Simulation summary

DD-RSH-CAM gives the copper interstitial in cubic perovskite O₃SrTi (remark: a lower state may be missing; less sure for a partly filled d or f shell; this method missed its lab check) a (3+/2+) defect level above the top of the valence band of 0.71 eV, a (3+/2+) defect level below the bottom of the conduction band of 3.56 eV, a (2+/+) defect level above the top of the valence band of 3.55 eV and a (2+/+) defect level below the bottom of the conduction band of 0.71 eV.
HSE predicts that a substitutional antimony atom adjacent to the chlorine interstitial in c-Si (total magnetization (μB): 0 for q = +2, 1 for q = +1) (remark: one charge is never the lowest (negative U); the pair isn't bound at some charges) has a (2+/+) defect level above the top of the valence band of 0.70 eV and a (2+/+) defect level below the bottom of the conduction band of 0.44 eV.
r²SCAN+rVV10 predicts that ruthenium atom replacing sulfur in a free-standing 2H-WS₂ monolayer (remark: such values missed their lab check) has a (+/0) defect level above the top of the valence band of 0.13 eV, a (+/0) defect level below the bottom of the conduction band of 1.84 eV, a (+1/0) charge transition level relative to the vacuum level of -5.82 eV, a (0/−) defect level above the top of the valence band of 1.91 eV, a (0/−) defect level below the bottom of the conduction band of 0.06 eV and a (0/-1) charge transition level relative to the vacuum level of -4.04 eV.
r²SCAN predicts that phosphorus at the silicon position in beta-N₄Si₃ in P6₃/m, #176 (M_tot = 1 μ_B at q = 0, M_tot = 0 μ_B at q = -1, metastable state at q = 0) (remark: one charge is never the lowest (negative U); it has rearranged away from the named sites; this method missed its lab check) has a (0/−) defect level above the top of the valence band of 2.60 eV and a (0/−) defect level below the bottom of the conduction band of 2.39 eV.
G₀W₀@r²SCAN + r²SCAN relaxation energies predicts that hafnium at the carbon position in 3C-CSi (remark: spin-orbit coupling matters here, and is left out; less sure for a partly filled d or f shell; a charge may not be stable; not converged with the cell's size; not checked against measurements) has a (2+/+) defect level above the top of the valence band of 1.63 eV and a (+/0) defect level above the top of the valence band of 1.94 eV.
DD-r²SCAN predicts that Cd on Si's site in alpha-quartz SiO2 in P3221 (net spin 4 μB at charge +2 and 3 μB at charge +1, in a metastable form at charge +1) (remark: the same atoms are lower as another defect; the spin is unsure) has a (2+/+) defect level above the top of the valence band of 1.89 eV and a (2+/+) defect level below the bottom of the conduction band of 8.69 eV.
r²SCAN+rVV10 predicts that Nb on Mo's site beside O on S's site in free-standing monolayer 2H-MoS2 (remark: such values missed their lab check) has a (+/0) defect level above the top of the valence band of -0.23 eV, a (+/0) defect level below the bottom of the conduction band of 2.00 eV, a (+1/0) charge transition level relative to the vacuum level of -6.39 eV, a (0/−) defect level above the top of the valence band of 0.64 eV, a (0/−) defect level below the bottom of the conduction band of 1.13 eV and a (0/-1) charge transition level relative to the vacuum level of -5.52 eV.
DD-RSH-CAM gives silicon at the oxygen position in monoclinic O₂Zr in P2₁/c, #14 (Wyckoff position 4e, coordinated by 3 Zr and 1 O at an average distance of 2.21 Å) (remark: a charge may not be stable) a (2−/3−) defect level above the top of the valence band of 5.74 eV, a (2−/3−) defect level below the bottom of the conduction band of 0.55 eV, a (3−/4−) defect level above the top of the valence band of 5.88 eV and a (3−/4−) defect level below the bottom of the conduction band of 0.40 eV.
r²SCAN with HSE06 band edges predicts that iron at the silicon position in zincblende Ge₀.₅Si₀.₅ (remark: less sure for a partly filled d or f shell; this method missed its lab check) has a (0/−) defect level above the top of the valence band of 0.68 eV and a (0/−) defect level below the bottom of the conduction band of 0.41 eV.
DD-r²SCAN predicts that aluminum at the hafnium position adjacent to the hydrogen interstitial in monoclinic HfO₂ (total magnetization (μB): 1 for q = +1, 0 for q = 0) (remark: the same atoms are lower as another defect; the host itself traps this carrier about as well) has a (+/0) defect level above the top of the valence band of 0.96 eV and a (+/0) defect level below the bottom of the conduction band of 5.62 eV.
HSE gives barium at the gallium position in ZB AsGa (remark: spin-orbit coupling matters here, and is left out; not checked against measurements) a (0/−) defect level above the top of the valence band of 0.61 eV and a (0/−) defect level below the bottom of the conduction band of 0.75 eV.
r²SCAN+rVV10 on r²SCAN geometries gives an interstitial Cu atom in porous organosilicate glass (SiCOH) with two methyls per three Si atoms (averaged over cells with only the lowest-energy site of each counted) (remark: not checked against measurements; the glass is a bond-switching model; inside a band) a (2+/+) defect level above the top of the valence band of -0.24 eV.